Within RPBE ΔSCF on r2SCAN+rVV10 geometries, a Si atom (in C3H9Si; bonded to 3 C, and to Si of the surface) of reacted SiMe3(NHSiMe3) (split into C3H9Si (on Si) and C3H10NSi (on Si)) on bare NiSi(010), in the setting Pnma, whose b is the shortest axis (coverage 0.44 per nm²) (remark: not checked against measurements; the thin slab distorts; the surface is metastable, as it has a lower form; other products may be lower) is found to have a core-level Si 2p3/2 binding-energy shift (relative to Si bonded to N and 3 C in gaseous SiMe3(NHSiMe3), after adding the adsorbate-free surface's work function) of -1.64 eV.
A Si atom (in Cl4Si2; bonded to Cl and Si, and to N of the surface) of the adsorbed product of the step N-Si(SiCl3)Cl2* + H → N-Si(SiCl3)Cl* + HCl (earlier: Si2Cl6 binds at N-H and loses Cl as HCl; SiCl3 = trichlorosilyl) on NH2/NH-terminated β-Si3N4(0001) with 6.0 NH2 nm⁻² and 6.0 NH nm⁻² (coverage 0.67 per nm²) was studied in HSE06 ΔSCF on r2SCAN+rVV10 geometries (remark: not checked against measurements; the product may have lower forms; less sure, as electrons probably drifted into a level that the hole pulls down), where its Si 2p3/2 binding energy shift relative to Si bonded to 3 Cl and Si in gas-phase Si2Cl6 equals -3.64 eV.
Within r2SCAN ΔSCF on r2SCAN+rVV10 geometries, a Si atom (in H7NSi3; bonded to 2 H and N, and to O of the surface; one of 2 alike) of reacted trisilylamine (split into H8NSi3 (on Hf and O) and H (on Hf)) on clean monoclinic HfO2(001) surface (coverage 0.95 per nm²) (remark: not checked against measurements; the surface is metastable, as it has a lower form; other products may be lower) is found to have a Si 2p3/2 binding energy shift relative to Si bonded to 3 H and N in gas-phase SiH3(NSi2H6) of -0.21 eV, an initial-state term of the Si 2p3/2 core-level shift versus Si with 3 H and N neighbours in SiH3(NSi2H6) vapour of 1.09 eV and a final-state effect on the silicon 2p3/2 binding-energy shift relative to silicon bonded to 3 H and N in gas-phase SiH3(NSi2H6) of -1.30 eV.
Within PBEsol ΔSCF on r2SCAN+rVV10 geometries, a Si atom (in Cl5Si2; bonded to 3 Cl and Si) of reacted Si2Cl6 (split into Cl5Si2 (on As) and Cl (on Ga)) on bare, unpassivated (110) GaAs (coverage 0.74 per nm²) (remark: not checked against measurements; other products may be lower) is found to have a Si 2p3/2 binding energy shift relative to Si bonded to 3 Cl and Si in gas-phase Si2Cl6 of -1.38 eV.
A Si atom (in C3H9Si; bonded to 3 C, and to Si and Ti of the surface) of reacted SiMe3(OMe) (split into C3H9Si (on Si and Ti) and CH3O (on Ti)) on bare C54-TiSi2(001) (coverage 0.64 per nm²) was studied in PBEsol ΔSCF on r2SCAN+rVV10 geometries (remark: not checked against measurements; the thin slab distorts; the surface is metastable, as it has a lower form; other products may be lower), where its core-level Si 2p3/2 binding-energy shift (relative to Si bonded to O and 3 C in gaseous SiMe3(OMe), after adding the adsorbate-free surface's work function) equals -2.31 eV.
A Si atom (bonded to 2 H and 2 I) of intact adsorbed SiH2I2 on (100)-oriented Si0.5Ge0.5 with a bare surface (tilted dimers, p(2×2) superstructure) (coverage 0.82 per nm²) was studied in r2SCAN ΔSCF on r2SCAN+rVV10 geometries (remark: not checked against measurements; one random arrangement of the alloy; at best metastable, as a reacted form is lower; less sure, as electrons probably drifted into a level that the hole pulls down), where its Si 2p3/2 binding energy shift with respect to Si bound to 2 H and 2 I atoms in gaseous SiH2I2 equals -1.18 eV and its final-state contribution to the Si 2p3/2 core-level shift relative to Si bonded to 2 H and 2 I in gas-phase SiH2I2 equals -1.98 eV.
Within r2SCAN ΔSCF on r2SCAN+rVV10 geometries, a Si atom (in H2ISi; bonded to 2 H and I, and to As of the surface) of reacted SiH2I2 (split into H2ISi (on As) and I (on In)) on bare, unpassivated (110) In0.5Ga0.5As (coverage 0.69 per nm²) (remark: not checked against measurements; the alloy is an ordered stand-in; other products may be lower) is found to have a Si 2p3/2 binding energy shift with respect to Si bound to 2 H and 2 I atoms in gaseous SiH2I2 of -2.03 eV, a ΔE_B(Si 2p3/2), initial-state part (vs. Si bound to 2 H and 2 I in gas-phase SiH2I2) of -0.08 eV and a final-state contribution to the Si 2p3/2 core-level shift relative to Si bonded to 2 H and 2 I in gas-phase SiH2I2 of -1.95 eV.
A Si atom (in C4H12NSi; bonded to N and 2 C, and to O of the surface) of reacted SiMe2(NMe2)2 (split into C4H12NSi (on Ga and O) and C2H6N (on Ga)) on bare β-Ga2O3(010) (coverage 0.73 per nm²) was studied in PBEsol ΔSCF on r2SCAN+rVV10 geometries (remark: not checked against measurements; the surface is metastable, as it has a lower form; other products may be lower), where its change in Si 2p3/2 binding energy from that of Si bonded to 2 N and 2 C in bis(dimethylamino)dimethylsilane (BDMADMS) vapour equals 1.65 eV.
A Si atom (bonded to 3 H and N) of intact adsorbed SiH3(NiPr2) on clean (101) face of TiO2 in the anatase structure (coverage 0.86 per nm²) was studied in r2SCAN ΔSCF on r2SCAN+rVV10 geometries (remark: not checked against measurements), where its Si 2p3/2 binding energy shift relative to Si bonded to 3 H and N in gas-phase SiH3(NiPr2) equals -0.14 eV, its initial-state term of the Si 2p3/2 core-level shift versus Si with 3 H and N neighbours in SiH3(NiPr2) vapour equals 1.06 eV and its final-state effect on the silicon 2p3/2 binding-energy shift relative to silicon bonded to 3 H and N in gas-phase SiH3(NiPr2) equals -1.20 eV.
Within r2SCAN ΔSCF on r2SCAN+rVV10 geometries, a Si atom (in H6NSi2; bonded to 3 H and N; one of 2 alike) of the adsorbed product of the step SiH3(NSi2H6) → SiH3* + NSi2H6* on bare, unpassivated (100) TiN (coverage 0.86 per nm²) (remark: not checked against measurements; the program warned about the relaxation's electronic state; the product may have lower forms) is found to have a vacuum-referenced Si 2p3/2 BE shift (adsorbate-free substrate's work function added) from the gas-phase SiH3(NSi2H6) value for Si with bonds to 3 H and N of -2.70 eV, an initial-state part of the Si 2p3/2 shift (relative to Si bonded to 3 H and N in gaseous SiH3(NSi2H6), after adding the adsorbate-free surface's work function) of -0.54 eV and a final-state (screening) part of the Si 2p3/2 shift (relative to Si bonded to 3 H and N in gaseous SiH3(NSi2H6), after adding the adsorbate-free surface's work function) of -2.16 eV.
A Si atom (in ClSi; bonded to Cl, and to 2 N of the surface) of reacted SiCl2 (split into ClSi (on N and Ta) and Cl (on Ta)) on distorted cubic TaN(100) without adsorbates (coverage 0.65 per nm²) was studied in PBEsol ΔSCF on r2SCAN+rVV10 geometries (remark: not checked against measurements; the thin slab distorts; the surface is metastable, as it has a lower form; includes a rearrangement of the slab; the slab is probably too thin, so it may be 0.4 eV off; other products may be lower), where its Si 2p3/2 BE shift from Si with 2 bonded Cl neighbors in SiCl2 vapor (WF of the adsorbate-free surface added) equals -5.20 eV.
A Si atom (in SiH3; bonded to 3 H, and to O of the surface) of the adsorbed product of the step O-H* + SiH3(NiPr2) → O-SiH3* + HNiPr2 on α-quartz SiO2(10-10) surface with vicinal silanols at 7.6 per square nanometre (coverage 0.76 per nm²) was studied in r2SCAN ΔSCF on r2SCAN+rVV10 geometries (remark: not checked against measurements; the product may have lower forms), where its Si 2p3/2 binding energy shift relative to Si bonded to 3 H and N in gas-phase SiH3(NiPr2) equals 1.00 eV, its initial-state term of the Si 2p3/2 core-level shift versus Si with 3 H and N neighbours in SiH3(NiPr2) vapour equals 1.36 eV and its final-state effect on the silicon 2p3/2 binding-energy shift relative to silicon bonded to 3 H and N in gas-phase SiH3(NiPr2) equals -0.36 eV.
A Si atom (in SiH3; bonded to 3 H, and to Cl of the surface) of reacted Si2H6 (split into SiH3 (on Si) and ClH3Si (with Cl from the slab, with no bond to the surface)) on Si(111), with one Cl on each top Si atom (coverage 0.87 per nm²) was studied in PBEsol ΔSCF on r2SCAN+rVV10 geometries (remark: not checked against measurements; other products may be lower), where its Si 2p3/2 binding energy shift relative to Si bonded to 3 H and Si in gas-phase Si2H6 equals 0.30 eV.
Within r2SCAN ΔSCF on r2SCAN+rVV10 geometries, a Si atom (in ClH2Si; bonded to 2 H and Cl, and to F of the surface) of reacted SiH2Cl2 (split into ClH2Si (on Al and F) and Cl (on Al)) on AlN(0001) slab with three F adatoms per four first-layer Al atoms (coverage 1.00 per nm²) (remark: not checked against measurements; the slab has an unscreened polarization field; other products may be lower) is found to have a Si 2p3/2 binding energy shift with respect to Si bound to 2 H and 2 Cl atoms in gaseous SiH2Cl2 of 0.97 eV, a ΔE_B(Si 2p3/2), initial-state part (vs. Si bound to 2 H and 2 Cl in gas-phase SiH2Cl2) of 1.83 eV and a final-state contribution to the Si 2p3/2 core-level shift relative to Si bonded to 2 H and 2 Cl in gas-phase SiH2Cl2 of -0.86 eV.
A Si atom (in Cl5Si2; bonded to 2 Cl and Si, and to O of the surface) of the adsorbed product of the step O-H* + Si2Cl6 → O-Si(SiCl3)Cl2* + HCl (SiCl3 = trichlorosilyl) on Ge(100)-(2×1):H,OH with one of each on every dimer and all OH along the same edge of the row (coverage 0.78 per nm²) was studied in PBEsol ΔSCF on r2SCAN+rVV10 geometries (remark: not checked against measurements; the product may have lower forms), where its Si 2p3/2 binding energy shift relative to Si bonded to 3 Cl and Si in gas-phase Si2Cl6 equals -1.96 eV.
Within RPBE ΔSCF on r2SCAN+rVV10 geometries, a Si atom (in Cl3Si; bonded to 3 Cl, and to 3 W of the surface) of the adsorbed product of the step SiCl4 → SiCl3* + Cl* on clean W(110) (coverage 0.88 per nm²) (remark: not checked against measurements; the product may have lower forms) is found to have a Si 2p3/2 BE shift from Si with 4 bonded Cl neighbors in SiCl4 vapor (WF of the adsorbate-free surface added) of -3.98 eV.
Within PBEsol ΔSCF on r2SCAN+rVV10 geometries, a Si atom (in C3H7Si; bonded to 3 C, and to 4 Ti of the surface) of reacted SiMe3Cl (split into C3H7Si (on Ti), 2 × H (on Ti) and Cl (on Ti)) on clean Ti(0001) (coverage 0.84 per nm²) (remark: not checked against measurements; other products may be lower) is found to have a vacuum-referenced Si 2p3/2 binding-energy shift (work function of the adsorbate-free surface added) vs. Si bonded to 3 C and Cl in gas-phase trimethylsilyl chloride of -2.32 eV.
A Si atom (bonded to 3 O and C) of intact adsorbed Si(nPr)(OMe)3 on clean Ru(0001) (coverage 0.63 per nm²) was studied in RPBE ΔSCF on r2SCAN+rVV10 geometries (remark: not checked against measurements), where its core-level Si 2p3/2 binding-energy shift (relative to Si bonded to 3 O and C in gaseous Si(nPr)(OMe)3, after adding the adsorbate-free surface's work function) equals 0.31 eV.
A Si atom (bonded to H and 3 Cl) of intact adsorbed SiHCl3 on a-Al2O3 (7.2 F/nm²) (coverage 0.90 per nm²) was studied in HSE06 ΔSCF on r2SCAN+rVV10 geometries (remark: not checked against measurements; one small patch, and a learned potential made the glass; the surface is metastable, as it has a lower form; at best metastable, as a reacted form is lower), where its Si 2p3/2 core-level shift relative to Si bonded to H and 3 Cl in gas-phase SiHCl3 equals 0.12 eV.
Within HSE06 ΔSCF on r2SCAN+rVV10 geometries, a Si atom (bonded to 3 H and N, and to O of the surface) of intact adsorbed SiH3(NiPr2) on bare monoclinic ZrO2(-111) (coverage 0.75 per nm²) (remark: not checked against measurements) is found to have a Si 2p3/2 binding energy shift relative to Si bonded to 3 H and N in gas-phase SiH3(NiPr2) of -0.47 eV.